First-principles data

crystal, symmetry, case, method, remark, result
monoclinic Ga₂InScN₄, Pm, "C on the N site (site 4 of 4), 1 of 16 replaced", PBEsol, -, substitutional energy 3.67 eV
hexagonal InS, P6₃/mmc, "ultrathin sheet, 3-layer stack", LDA, -, electron effective mass 0.20 m0
trigonal ZnHgCdS₃, P3m1, "(11-20) face, 6.0 Å thick film", PBEsol, -, surface energy per unit area 0.37 J m-2
tetragonal InScYN₃, I4mm, -, PBEsol, doubtful, electron effective mass 0.28 m0